monoclinic Co4CuAgSn8 (space group C2/m, monoclinic) by vdW-DF2 (remark: doubtful: it includes the strain energy of another functional's geometry) => enthalpy of formation 0.2 eV/atom
Fe2Pd6Ag, film with its surfaces parallel to the (001) planes, thickness: approx. 8 Å, indexing: ordered cell, substitution: Mn for outermost Fe by r2SCAN meta-GGA => magnetic moment per atom 1.1 μB per atom
rhombohedral GaAlS3 (space group R32, rhombohedral), P substituting for S (P_S) (site 1 of 2), 1 out of 24 by HSE06 hybrid DFT => computed width of the largest electronic gap close to E_F 1.033 eV, computed E_gap (HOMO-LUMO) 1.033 eV, total spin moment per cell 1 μ_B, maximum site-projected spin moment 0.400 μ_B
Sc2TiGa9 (space group P4/mmm) by HISS => density of states N(E) averaged over approximately E_F ± 0.4 eV 0.313 states/eV per atom
monoclinic Zr2CoSi2 (010) surface (space group C2/m, monoclinic), thickness t = 7.7 Å by r2SCAN meta-GGA => surface energy per unit area 2.5 J/m²
monoclinic Ba2FeSe (space group P21/m, monoclinic) by HSE06 hybrid DFT => maximum site-projected spin moment 3.135 μ_B
hexagonal Mg6ZnGa2 (space group P-62m, hexagonal) by DFT-LDA => V/N 19 Å^3/atom
tetragonal Ni6Zn2C (space group P4/mmm, tetragonal) by r2SCAN meta-GGA => lattice parameter a 3.709 Å, c-axis lattice parameter 6.937 Å
tetragonal MgGa2Al2 (space group I4/mmm, tetragonal), neutral Mg monovacancy (V_Mg), supercell of 45 atoms by r2SCAN+SOC => density of states N(E) averaged over approximately E_F ± 0.4 eV 0.265 states/eV per atom
trigonal BeCdZnTe3 (space group P3m1, trigonal), neutral Te on the Cd site (Te_Cd), 24-atom cell, chemical potentials of the pure elements by r2SCAN meta-GGA => ΔE_f 2.6 eV
monoclinic tantalum tetratelluride (TaTe4) (space group C2/c, monoclinic), Ag substituting for Ta (Ag_Ta), 1 out of 6 by r2SCAN+SOC (remark: doubtful: it includes the strain energy of another functional's geometry) => substitution energy E_sub 2.0 eV
rhombohedral Ni6Ga8Al (space group R-3, rhombohedral) by r2SCAN meta-GGA => lattice parameter a 6.958 Å, c-axis lattice parameter 14.55 Å